DFT results

[DFT-HSE06] PbRu2O6 (P-31m), on the lattice of PbMn2O6: calculated band gap = 0.0 eV
[DFT-PBEsol] BaCaGa (I4mm): density of states within about 0.2 eV of the Fermi level = 0.715 states/eV per atom, mean Fermi velocity = 4.127 10⁵ m/s, shear modulus (Hill average) = 13.73 GPa, Young's modulus (Hill average) = 34.08 GPa, elastic constant C11 = 40.85 GPa, elastic constant C12 = 15.74 GPa
[DFT-PBEsol] ordered CsSnP0.5Sb0.5 (P3m1): hole mass (harmonic mean over directions) = 0.367 m_e, shear modulus (Hill average) = 14.66 GPa, Young's modulus (Hill average) = 36.90 GPa, elastic constant C11 = 43.76 GPa, elastic constant C12 = 18.11 GPa
[PET-OMAD-S (machine-learned potential)] Ti3Au2Ga (P4/mmm): bulk modulus = 135 GPa
[HISS] NbTi3N4 (Pmmm), on the lattice of HfTi3N4: density of states within about 0.2 eV of the Fermi level = 0.337 states/eV per atom
[DFT-PBEsol] LiBeP (P63/mmc) (remark: without LO-TO splitting): highest zone-center phonon frequency = 568 cm⁻¹
[DFT-PBEsol] Nb2Ru2CN (Pm): formation energy = -0.2 eV per atom
[DFT-r2SCAN] Ga2B4As3Sb3 (P3m1): formation energy = 0.1 eV per atom
[DFT (LDA)] ordered Sc0.5In0.25Al0.25N (P4mm): formation energy = -1.5 eV per atom
[HSEsol] Ta2Rh (I4/mcm): density of states within about 0.2 eV of the Fermi level = 0.599 states/eV per atom
[HSEsol] 2H-tungsten diselenide (P63/mmc), +3% uniaxial strain along [11-20], other dimensions held: calculated band gap = 1.4 eV [lab value: unstrained WSe2 (layer-type, P63/mmc): band gap = 1.2 eV]
[GW (G0W0@PBEsol)] BiP3 (R3): calculated band gap = 1.0 eV
[SevenNet-0 (machine-learned potential)] WV2C2 (R-3m): lowest optical phonon at the zone centre (negative if imaginary) = 104.9 cm⁻¹
[DFT-r2SCAN] titanium monoselenide (P-6m2): lowest optical phonon at the zone centre (negative if imaginary) = 254.8 cm⁻¹
[DFT-HSE06] Zn2SnSiAs4 (I-42m): lowest optical phonon at the zone centre (negative if imaginary) = 71.71 cm⁻¹
[HISS] InNbCu4 (F-43m) (remark: without LO-TO splitting): highest zone-center phonon frequency = 305 cm⁻¹
[rVV10] Sn3S5Te (P31m) (remark: without LO-TO splitting): highest zone-center phonon frequency = 293 cm⁻¹
[HSE06+D3(BJ)] V3S2 (I4/mmm), at 6 GPa: lowest optical phonon at the zone centre (negative if imaginary) = 137.5 cm⁻¹
[DFT-PBEsol] Sc4Au3Tl (R-3m), at 3 GPa: lowest optical phonon at the zone centre (negative if imaginary) = 29.87 cm⁻¹
[DFT-HSE06] Sr3CaBr8 (I4/mmm), +1.5% uniaxial strain along [001] (remark: without LO-TO splitting): highest zone-center phonon frequency = 151 cm⁻¹
[DFT-HSE06] RbAcSe2 (P63/mmc), on the lattice of RbAcTe2: lowest optical phonon at the zone centre (negative if imaginary) = 11.25 cm⁻¹
[DFT-PBEsol] Ga3AsSb2 (Pmm2) (remark: without LO-TO splitting): highest zone-center phonon frequency = 241 cm⁻¹
[DFT-PBEsol] Nb3CuAu2Zn6 (Cmmm): formation energy = -0.1 eV per atom
[DFT-PBEsol] Tl2GeClBr3 (Immm): formation energy = -0.8 eV per atom
[DFT-PBEsol] SrCu2O4 (Pmna): mean electron effective mass = 1.20 electron masses
[MACE-MPA-0 (machine-learned potential)] Ta2GeP (Pc): volume = 17 Å³ per atom
[DFT-HSE06] ScHfP2 (P4/mmm): formation energy = -1.6 eV per atom
[DFT-PBEsol] Sr2Fe2MnCoSi4 (C222): mean distance from Mn to its 4 nearest neighbours = 2.289 Å
[DFT-PBEsol] ordered Ba0.5Ca0.5Sr2InO (I4/mmm) (remark: without LO-TO splitting): highest zone-center phonon frequency = 302 cm⁻¹
[MACE-MPA-0 (machine-learned potential)] Nb4Cr (R-3m): lowest optical phonon at the zone centre (negative if imaginary) = 149.4 cm⁻¹
[PET-MAD-S 1.6 (machine-learned potential)] ordered AlAs0.75Sb0.25 (Amm2): elastic Debye temperature = 347.2 K
[r2SCAN0] LaYO3 (P3m1), 3 + 3 superlattice: calculated band gap = 6.4 eV